Simulation summary

clean (-111)-oriented monoclinic HfO2 surface, P atom (in Cl2P; bonded to 2 Cl, and to O of the surface) of reacted PCl3 (split into Cl2P (on Hf and O) and Cl (on Hf)), coverage 0.76 × 10¹⁴ cm⁻² by r2SCAN ΔSCF on r2SCAN+rVV10 geometries (remark: its lab check passed, but had no case like this; other products may be lower) → binding energy E_b of the phosphorus 2p3/2 level with respect to the vacuum level of the surface without adsorbates (calibrated to one measured line) 138.58 eV